| Formula | Space group | System | Method | Remark | Calculated electronic band gap [eV] |
|---|---|---|---|---|---|
| Li₂ZrP₂ | P-3m1, no. 164 | - | OFR2 | - | 0.00 |
| AuGaS2 | R-3m | - | HSE06 | - | 1.54 |
| CdPbF₆ | R-3, no. 148 | +1.5% (0001) biaxial strain | DD-RSH-CAM | - | 7.57 |
| Ca₃SnSe₄ | P4/mmm, no. 123 | 1 GPa | AM05 | - | 0.27 |
| VMn₂Al | I4/mmm, no. 139 | - | r2SCAN+rVV10 | doubtful | 0.00 |
| VSe₂ (vanadium diselenide) | R3m, no. 160 | 4 GPa | r2SCAN | - | 0.00 |
| Ta6NiPt3 | Amm2 | -0.75% biaxial strain in the (100) plane | HSE12s | - | 0.00 |
| Ca₂FeO₂F₂ | I4/mmm, no. 139 | - | HSE03 | doubtful | 1.30 |